First-principles data

compound  space group  functional  remark  highest polar longitudinal frequency [cm-1]  observed
fluorite neptunium dioxide  -  r2SCAN and HSE06  -  584  zone-centre LO phonon 568 cm⁻¹ (1LO Raman band, Raman spectroscopy)
Ba5Se4S  Immm  r2SCAN and r2SCAN+rVV10  -  218  -
monoclinic TaCl$_{4}$ (tantalum tetrachloride)  C2/m  r2SCAN and r2SCAN+rVV10  -  409  -
orthorhombic Rb$_{2}$RuO$_{4}$ (rubidium ruthenate)  Pnma  r2SCAN and HSE06  has imaginary modes  859  -